Formula	Symmetry	System	Method	Result
MgCdZn2S4	P3m1	(0001)-plane biaxial strain: -1%	r2SCAN	lattice parameter a 3.897 Å; unit cell dimension c 13.06 Å; volumetric mass density 3.827 g/cc; average nearest-neighbour interatomic distance 2.368 Å; shortest Zn–neighbor distance in the first coordination shell 2.323 Å; maximum distance from Zn to its first-shell neighbors 2.372 Å
Mg2ZrTiO6	P4/mmm	at 5 GPa, relaxed from the Cmmm structure	rigid-ion Morse (force field)	volume 12.2 A^3/atom